hexagonal WTeO6 [P6/mmm], +2.4% (11-20) biaxial strain
functional: PET-OMat-S (machine-learned potential)
volume: 16.0 Å³ per atom

tetragonal AuCs2H5 [I4mm], -3% biaxial (001) strain at constant perpendicular cell length
functional: HSE06 hybrid DFT
mean distance to the nearest neighbour: 2.035 Å
shortest distance from Cs to its first shell of neighbours: 3.080 Å
longest distance from Cs to its first shell of neighbours: 3.288 Å